Within band alignment in G0W0 (on r2SCAN's bands), a (105)-oriented surface of PbSbO₂I [I4mm] is found to have a G₀W₀ ionisation potential (IP) of 6.41 eV and a depth of the G0W0 conduction band minimum below the vacuum level at the most stable surface of 4.04 eV.
The (100) surface of TlBiCl6 [C2/m] was studied in band alignment in G0W0 (on r2SCAN's bands), where its G₀W₀ ionisation potential (IP) equals 8.84 eV and its EA (G0W0) equals 5.81 eV.
A (010)-oriented surface of PbAsF₉ [C2/c] was studied in band alignment in G0W0 (on r2SCAN's bands), where its G₀W₀ ionisation potential (IP) equals 13.22 eV and its depth of the G0W0 conduction band minimum below the vacuum level at the most stable surface equals 9.21 eV.
Within band alignment in G0W0 (on r2SCAN's bands), a (131)-oriented surface of Sc₂SeS₂ [C2/m] is found to have a G₀W₀ ionisation potential (IP) of 6.17 eV and a depth of the G0W0 conduction band minimum below the vacuum level at the most stable surface of 4.21 eV.
The (001) surface of PdAu2TiO6 [C2/m] was studied in band alignment in G0W0 (on r2SCAN's bands), where its G₀W₀ ionisation potential (IP) equals 7.44 eV and its depth of the G0W0 conduction band minimum below the vacuum level at the most stable surface equals 5.14 eV.
Within band alignment in G0W0 (on r2SCAN's bands), a (010)-oriented surface of MoO₃ [Ama2] is found to have a G₀W₀ ionisation potential (IP) of 9.45 eV and a depth of the G0W0 conduction band minimum below the vacuum level at the most stable surface of 6.43 eV. Measurements on MoO3 (Pnma) find an ionisation energy of 9.5 eV and an electron affinity of 6.4 eV.
The (001) surface of ThTe2I2 [C2/m] was studied in band alignment in G0W0 (on r2SCAN's bands), where its G₀W₀ ionisation potential (IP) equals 6.32 eV and its depth of the G0W0 conduction band minimum below the vacuum level at the most stable surface equals 4.54 eV.
The (100) surface of Tl2InGaF6 [Fm-3m] was studied in band alignment in G0W0 (on r2SCAN's bands), where its G₀W₀ ionisation potential (IP) equals 6.32 eV and its depth of the G0W0 conduction band minimum below the vacuum level at the most stable surface equals 2.32 eV.